{"formula": "SiH4 adsorbed on α-quartz SiO2(10-10) with 7.6 vicinal silanols per nm²", "case": "adsorbed without dissociation, 0.76/nm²", "xc": "RPA+rSE@PBEsol//r2SCAN+rVV10", "remark": "not checked against measurements", "electronic adsorption energy ΔE_ads, exothermic negative [eV]": -0.20}
{"formula": "SiCl3N(CH3)2 on Si-terminated MnP-type RhSi(011), axes b < a < c", "xc": "RPBE//rev-vdW-DF2", "remark": "the same calculation in rev-vdW-DF2 missed its lab check", "adsorbate binding energy (negative = attractive) [eV]": 0.35, "formation energy w.r.t. CH4(g), NH3(g), SiH4(g), HCl(g) and H2(g) [eV]": 0.16}
{"formula": "CH4 adsorbed on the Mo(321) surface", "xc": "r2SCAN+rVV10//rev-vdW-DF2", "remark": "the same calculation in rev-vdW-DF2 missed its lab check", "adsorbate binding energy (negative = attractive) [eV]": -0.34}
{"formula": "Si2Cl6/r-TiO2(110) (clean)", "case": "adsorbed without dissociation, 0.87/nm²", "xc": "rev-vdW-DF2//r2SCAN+rVV10", "remark": "not checked against measurements; depends on the slab's thickness; at best metastable, as a reacted form is lower in r2SCAN+rVV10", "electronic adsorption energy ΔE_ads, exothermic negative [eV]": -0.65}
{"formula": "WF6 adsorbed on the clean TiN(100) surface", "case": "adsorbed without dissociation, 0.86/nm²", "xc": "vdW-DF2", "remark": "the same calculation in r2SCAN+rVV10 missed its lab check", "electronic adsorption energy ΔE_ads, exothermic negative [eV]": -2.93}
{"formula": "ZrCl4 on the wurtzite ZnO(10-10) facet, hydroxylated with 3.0 terminal and 3.0 bridging OH per nm² and carrying 3.0 H2O per nm²", "case": "adsorbed without dissociation, 0.75/nm²", "xc": "ωB97M-V//r2SCAN+rVV10", "remark": "not checked against measurements; a bond of the surface opens", "electronic adsorption energy ΔE_ads, exothermic negative [eV]": -2.54}
{"formula": "CO2/IrSi(011), Si-terminated, axes b < a < c", "xc": "r2SCAN+rVV10//rev-vdW-DF2", "remark": "the same calculation in rev-vdW-DF2 missed its lab check", "adsorbate binding energy (negative = attractive) [eV]": -1.22, "formation energy E_f with respect to gaseous H2O, CH4 and H2 [eV]": 1.10}
{"formula": "NH3 adsorbed on Ge(100)-(2×1), with one Cl on each dimer atom", "case": "coverage 0.78 per nm², intact", "xc": "RPA@PBEsol//r2SCAN+rVV10", "remark": "not checked against measurements", "electronic adsorption energy ΔE_ads, exothermic negative [eV]": -0.30}
{"formula": "phenol adsorbed on Si(100)-(2×1), with one OH and one H on each dimer, and every OH on the same side of the row", "case": "adsorbed without dissociation, 0.85/nm²", "xc": "r2SCAN+rVV10", "remark": "not checked against measurements", "electronic adsorption energy ΔE_ads, exothermic negative [eV]": -0.82}
{"formula": "O2 on fluorinated alpha-Al2O3(0001) with 15.3 bridge-bonded F per nm²", "case": "adsorbed without dissociation, 0.73/nm²", "xc": "RPBE-D3//r2SCAN+rVV10", "remark": "not checked against measurements", "electronic adsorption energy ΔE_ads, exothermic negative [eV]": -0.09}
{"formula": "InMe3 adsorbed on hydroxylated monoclinic ZrO2(-111), with 4.5 bridging OH per nm²", "case": "adsorbed without dissociation, 0.75/nm²", "xc": "RPA@PBEsol//r2SCAN+rVV10", "remark": "not checked against measurements; a bond of the surface opens", "electronic adsorption energy ΔE_ads, exothermic negative [eV]": -1.13}
{"formula": "W((CH3)3CN)2(N(CH3)2)2 adsorbed on W(110)", "xc": "optB88-vdW//rev-vdW-DF2", "remark": "the same calculation in rev-vdW-DF2 missed its lab check", "adsorbate binding energy (negative = attractive) [eV]": -4.61, "formation energy ΔE_f with respect to solid tungsten and gaseous CH4, NH3 and H2 [eV]": 5.07}
{"formula": "OH on an a-HfO2 slab with a surface density of 6.7 F per nm²", "case": "adsorbed without dissociation, 0.84/nm²", "xc": "RPBE-D3//r2SCAN+rVV10", "remark": "not checked against measurements; one small patch, and a learned potential made the glass; the surface is metastable, as it has a lower form; a bond of the surface opens", "electronic adsorption energy ΔE_ads, exothermic negative [eV]": -1.61}
{"formula": "atomic Cl adsorbed on Ru/Si-terminated CsCl-type RuSi(110)", "xc": "optB88-vdW//rev-vdW-DF2", "remark": "the same calculation in rev-vdW-DF2 missed its lab check", "adsorbate binding energy (negative = attractive) [eV]": -2.99, "E_f (vs. HCl(g), H2(g)) [eV]": -0.78}
{"formula": "Ru(EtCp)2 adsorbed on bare amorphous InGaZnO4", "case": "adsorbed without dissociation, 0.86/nm²", "xc": "r2SCAN+rVV10", "remark": "not checked against measurements; one small patch, and a learned potential made the glass; a bond of the surface opens", "electronic adsorption energy ΔE_ads, exothermic negative [eV]": -1.76}
{"formula": "F/GaN(10-10) (atomic adsorption, surface precovered with one OH per top Ga and one H per top N)", "case": "adsorbate density 1.01 nm^-2", "xc": "RPBE-D3//r2SCAN+rVV10", "remark": "not checked against measurements; a bond of the surface opens", "electronic adsorption energy ΔE_ads, exothermic negative [eV]": -1.67, "energy of adsorption from half an isolated F2 molecule [eV]": -0.69}
{"formula": "Al(EtCp)(CH3)2 adsorbed on Al/Co-terminated CoAl(110)", "xc": "optB88-vdW//rev-vdW-DF2", "remark": "the same calculation in rev-vdW-DF2 missed its lab check; some starts fell apart, so it may be short-lived", "adsorbate binding energy (negative = attractive) [eV]": -2.42, "formation energy relative to Al(s), CH4(g) and H2(g) [eV]": 5.58}
{"formula": "NH3(ads) on the mixed Mo–Si termination of tetragonal MoSi2(110)", "xc": "r2SCAN+rVV10//rev-vdW-DF2", "remark": "the same calculation in rev-vdW-DF2 missed its lab check", "adsorbate binding energy (negative = attractive) [eV]": -1.26}
{"formula": "SiH3N(CH3)2(ads) on TiSi(210) (Si-term., b < c < a)", "xc": "optB88-vdW//rev-vdW-DF2", "remark": "the same calculation in rev-vdW-DF2 missed its lab check", "adsorbate binding energy (negative = attractive) [eV]": -1.60, "reaction energy of formation from gaseous CH4, NH3, SiH4 and H2 [eV]": -0.02}
{"formula": "Ti(NMe2)4 adsorbed on a free monolayer of WSe2", "case": "coverage 0.66 per nm², intact", "xc": "HSE06-D3//r2SCAN+rVV10", "remark": "not checked against measurements", "electronic adsorption energy ΔE_ads, exothermic negative [eV]": -1.07}
{"formula": "MoO2Cl2/r-SnO2(110) (clean)", "case": "adsorbed without dissociation, 0.78/nm²", "xc": "RPBE-D3//r2SCAN+rVV10", "remark": "not checked against measurements; partly dissociated, with a bond stretched by over 18%; depends on the slab's thickness; at best metastable, as a reacted form is lower in r2SCAN+rVV10; a bond of the surface opens", "electronic adsorption energy ΔE_ads, exothermic negative [eV]": -1.45}
{"formula": "adsorbed MoOBr2 on Si-terminated Mo5Si3(110)", "xc": "optB88-vdW//rev-vdW-DF2", "remark": "the same calculation in rev-vdW-DF2 missed its lab check", "adsorbate binding energy (negative = attractive) [eV]": -4.21, "formation energy ΔE_f with respect to solid molybdenum and gaseous HBr, H2O and H2 [eV]": -3.58}
{"formula": "RuCp2 adsorbed on Ru(0001) precovered with 1.9 (Cp) per nm²", "case": "1.59 nm² surface supercell", "xc": "r2SCAN+rVV10//rev-vdW-DF2", "remark": "the same calculation in rev-vdW-DF2 missed its lab check on clean surfaces", "adsorbate binding energy (negative = attractive) [eV]": -0.76}
{"formula": "SO2 on an otherwise clean Co(0001) surface", "case": "adsorbed without dissociation, 1.19/nm²", "xc": "r2SCAN+rVV10", "remark": "this method missed its lab check", "electronic adsorption energy ΔE_ads, exothermic negative [eV]": -1.82}
{"formula": "Al(CH3)2Cl adsorbed on Al-terminated θ-CuAl2(001) precovered with 15.7 Al per nm²", "case": "1.46 nm² surface supercell", "xc": "rev-vdW-DF2", "remark": "this method missed its lab check on clean surfaces", "adsorbate binding energy (negative = attractive) [eV]": -1.19, "ΔE_ads relative to the clean surface (positive = weaker adsorption) [eV]": 0.14}
{"formula": "SiH3N(C(CH3)(NCH(CH3)2))(CH(CH3)2)(ads) on CoSi2(110) with Co/Si surface termination", "xc": "rev-vdW-DF2", "remark": "this method missed its lab check; some starts fell apart, so it may be short-lived", "adsorbate binding energy (negative = attractive) [eV]": -0.70, "reaction energy of formation from gaseous CH4, NH3, SiH4 and H2 [eV]": 5.77}
{"formula": "CH3C(CH2)CH3(ads) on β-Mo2N(001) (Mo/N-term.)", "xc": "r2SCAN+rVV10//rev-vdW-DF2", "remark": "the same calculation in rev-vdW-DF2 missed its lab check", "adsorbate binding energy (negative = attractive) [eV]": -1.68, "E_f (vs. CH4(g), H2(g)) [eV]": 2.02}
{"formula": "O2 on an otherwise clean Cu(111) surface", "case": "adsorbed without dissociation, 1.14/nm²", "xc": "RPBE", "remark": "the same calculation in r2SCAN+rVV10 missed its lab check", "electronic adsorption energy ΔE_ads, exothermic negative [eV]": -0.33}
{"formula": "tricarbonyl(1,3-cyclohexadiene)ruthenium adsorbed on amorphous Si3N4 with 4.3 NH2 and 4.3 NH per nm²", "case": "coverage 0.86 per nm², intact", "xc": "HSE06-D3//r2SCAN+rVV10", "remark": "not checked against measurements; one small patch, and a learned potential made the glass; the surface is metastable, as it has a lower form", "electronic adsorption energy ΔE_ads, exothermic negative [eV]": -0.90}
{"formula": "SiH4 adsorbed on Ni-terminated δ-Ni2Si(100) (axes b < a < c)", "xc": "rev-vdW-DF2", "remark": "this method missed its lab check", "adsorbate binding energy (negative = attractive) [eV]": -1.70}
{"formula": "H2 adsorbed on the clean AlN(10-10) surface", "case": "adsorbed without dissociation, 1.08/nm²", "xc": "r2SCAN+rVV10", "remark": "not checked against measurements; at best metastable, as a reacted form is lower in r2SCAN+rVV10", "electronic adsorption energy ΔE_ads, exothermic negative [eV]": -0.28}
{"formula": "SiH3Cl on Co/Si-terminated CoSi(100)", "xc": "rev-vdW-DF2", "remark": "this method missed its lab check", "adsorbate binding energy (negative = attractive) [eV]": -1.57, "formation energy E_f with respect to gaseous SiH4, HCl and H2 [eV]": -2.32}